Calculated properties

Crystal	Space group	System	Method	Remark	Result
In3AlSb2As2	No. 160	biaxially strained by -2.4% in the (0001) plane	DFT (LDA)	-	DOS near EF (about ±0.2 eV) 0.043 states/eV per atom
CaCo2Ge2	No. 139	-	DFT-PBEsol	-	DOS near EF (about ±0.2 eV) 0.447 states/eV per atom; free-carrier plasma energy averaged over all directions 3.763 eV; intraband plasma energy for polarisation parallel to the basal plane 3.317 eV; intraband plasma energy for polarisation parallel to the c axis 4.526 eV; ⟨ρλ⟩ (orientational average) 16.72 10⁻¹⁶ Ω m²; basal-plane ρλ 19.29 10⁻¹⁶ Ω m²
LiO8	No. 22	-	DFT-PBEsol	-	DOS near EF (about ±0.2 eV) 0.285 states/eV per atom
PdSnSe2	R-3m	-	WC	-	DOS near EF (about ±0.2 eV) 0.621 states/eV per atom; average band velocity magnitude at EF 6.640 10⁵ m/s
L12 TiPd3	-	biaxially strained by -0.75% in the (111) plane	OFR2	doubtful: the average over energy may be far from the value at the Fermi level itself, and can even change the other way	DOS near EF (about ±0.2 eV) 0.477 states/eV per atom
W2AuPd3	Pmm2	+2.4% uniaxial strain along [001], other dimensions held	DFT-r2SCAN	-	DOS near EF (about ±0.2 eV) 0.532 states/eV per atom; total energy per atom referenced to zero strain 10.76 meV atom⁻¹; uniaxial stress (tension positive) 8.942 GPa
WMoSi2C4	No. 156	+2% strain along [0001], no Poisson relaxation	DFT-HSE06	-	DOS near EF (about ±0.2 eV) 0.260 states/eV per atom; total energy per atom referenced to zero strain 7.454 meV atom⁻¹; uniaxial stress (tension positive) 10.42 GPa
Pt3Au2Cu	No. 164	-	MN15-L	-	DOS near EF (about ±0.2 eV) 0.457 states/eV per atom